Q: What does DFT-r2SCAN give for orthorhombic Pd<sub>5</sub>Ba<sub>2</sub>Si<sub>4</sub> (Cmce)?
A: The reflectivity (450 nm) is 35 %, the reflectivity (550 nm) is 42 %, the reflectivity (633 nm) is 51 % and the reflectivity (650 nm) is 52 %.

Task: estimate the DFT-r2SCAN result for ZrPd2Bi (P4/mmm).
Answer: reflectivity (450 nm) 50 %, reflectivity (550 nm) 48 %, reflectivity (633 nm) 51 % and reflectivity (650 nm) 53 %

Task: estimate the DFT-r2SCAN result for orthorhombic Al<sub>9</sub>Co<sub>3</sub>Y<sub>2</sub> (Cmcm).
Answer: reflectivity (450 nm) 53 %, reflectivity (550 nm) 52 %, reflectivity (633 nm) 52 % and reflectivity (650 nm) 52 %

Q: What does DFT-r2SCAN give for Ag2Au3Sn (Cmmm)?
A: The reflectivity (450 nm) is 65 %, the reflectivity (550 nm) is 75 %, the reflectivity (633 nm) is 74 % and the reflectivity (650 nm) is 75 %.

Q: What does DFT-r2SCAN give for Mo2Pd3Pt4 (C2/m)?
A: The reflectivity (450 nm) is 71 %, the reflectivity (550 nm) is 70 %, the reflectivity (633 nm) is 64 % and the reflectivity (650 nm) is 64 %.

Task: estimate the DFT-r2SCAN result for cubic Ga<sub>16</sub>Ru<sub>7</sub>Hf<sub>6</sub> (Fm-3m).
Answer: reflectivity (450 nm) 42 %, reflectivity (550 nm) 52 %, reflectivity (633 nm) 55 % and reflectivity (650 nm) 56 %

Task: estimate the DFT-r2SCAN result for orthorhombic Sn<sub>2</sub>CuCa (Immm).
Answer: reflectivity (450 nm) 55 %, reflectivity (550 nm) 55 %, reflectivity (633 nm) 56 % and reflectivity (650 nm) 57 %

Task: estimate the DFT-r2SCAN result for trigonal GaMoTaC (P-3m1).
Answer: reflectivity (450 nm) 47 %, reflectivity (550 nm) 43 %, reflectivity (633 nm) 51 % and reflectivity (650 nm) 54 %

Task: estimate the DFT-r2SCAN result for orthorhombic Zn<sub>3</sub>Sr (Pmmn).
Answer: reflectivity (450 nm) 55 %, reflectivity (550 nm) 68 %, reflectivity (633 nm) 71 % and reflectivity (650 nm) 71 %

Q: What does DFT-r2SCAN give for cubic InZnRhNi (F-43m)?
A: The reflectivity (450 nm) is 48 %, the reflectivity (550 nm) is 52 %, the reflectivity (633 nm) is 55 % and the reflectivity (650 nm) is 55 %.

Task: estimate the DFT-r2SCAN result for rhombohedral Zr<sub>5</sub>Sc<sub>3</sub>N<sub>8</sub> (R-3m).
Answer: reflectivity (450 nm) 5 %, reflectivity (550 nm) 83 %, reflectivity (633 nm) 90 % and reflectivity (650 nm) 91 %

Q: What does r2SCAN+rVV10 give for trigonal Nb<sub>2</sub>AgS<sub>4</sub> (P3m1)?
A: The reflectivity (450 nm) is 40 %, the reflectivity (550 nm) is 33 %, the reflectivity (633 nm) is 32 % and the reflectivity (650 nm) is 32 %.

Q: What does DFT-r2SCAN give for NbCuGa (P21/m)?
A: The reflectivity (450 nm) is 52 %, the reflectivity (550 nm) is 51 %, the reflectivity (633 nm) is 52 % and the reflectivity (650 nm) is 52 %.

Task: estimate the DFT-r2SCAN result for Au2ZnBi (P21/m).
Answer: reflectivity (450 nm) 64 %, reflectivity (550 nm) 69 %, reflectivity (633 nm) 68 % and reflectivity (650 nm) 68 %

Q: What does DFT-r2SCAN give for hexagonal Ti<sub>5</sub>Sb (P-62m)?
A: The reflectivity (450 nm) is 56 %, the reflectivity (550 nm) is 57 %, the reflectivity (633 nm) is 58 % and the reflectivity (650 nm) is 58 %.

Task: estimate the DFT-r2SCAN result for Pt3Ga2Ge (P21/m).
Answer: reflectivity (450 nm) 51 %, reflectivity (550 nm) 53 %, reflectivity (633 nm) 57 % and reflectivity (650 nm) 57 %

Task: estimate the r2SCAN+rVV10 result for tetragonal Ag<sub>3</sub>PdBa<sub>2</sub>Sb<sub>4</sub> (P-4m2).
Answer: reflectivity (450 nm) 42 %, reflectivity (550 nm) 38 %, reflectivity (633 nm) 32 % and reflectivity (650 nm) 34 %

Q: What does DFT-r2SCAN give for hexagonal Ag<sub>2</sub>Mg<sub>3</sub>Sc (P6<sub>3</sub>/mmc)?
A: The reflectivity (450 nm) is 63 %, the reflectivity (550 nm) is 51 %, the reflectivity (633 nm) is 52 % and the reflectivity (650 nm) is 53 %.

Q: What does DFT-r2SCAN give for cubic Ga<sub>8</sub>As<sub>7</sub>N (F-43m)?
A: The reflectivity (450 nm) is 37 %, the reflectivity (550 nm) is 32 %, the reflectivity (633 nm) is 31 % and the reflectivity (650 nm) is 31 %.

Task: estimate the DFT-r2SCAN result for hexagonal Mn<sub>3</sub>LaGe<sub>2</sub> (P6<sub>3</sub>/mmc).
Answer: reflectivity (450 nm) 36 %, reflectivity (550 nm) 45 %, reflectivity (633 nm) 42 % and reflectivity (650 nm) 43 %

Q: What does DFT-r2SCAN give for orthorhombic W<sub>3</sub>Ta<sub>5</sub> (Cmmm)?
A: The reflectivity (450 nm) is 48 %, the reflectivity (550 nm) is 46 %, the reflectivity (633 nm) is 50 % and the reflectivity (650 nm) is 52 %.

Q: What does DFT-r2SCAN give for trigonal Pd<sub>4</sub>Mg<sub>3</sub>Sc<sub>2</sub> (P-3m1)?
A: The reflectivity (450 nm) is 39 %, the reflectivity (550 nm) is 47 %, the reflectivity (633 nm) is 54 % and the reflectivity (650 nm) is 57 %.

Task: estimate the DFT-r2SCAN result for La3Co2Si2N3 (I4/mmm).
Answer: reflectivity (450 nm) 31 %, reflectivity (550 nm) 34 %, reflectivity (633 nm) 36 % and reflectivity (650 nm) 35 %

Task: estimate the r2SCAN+rVV10 result for monoclinic Hf<sub>4</sub>SiTe<sub>5</sub> (C2/m).
Answer: reflectivity (450 nm) 35 %, reflectivity (550 nm) 43 %, reflectivity (633 nm) 45 % and reflectivity (650 nm) 45 %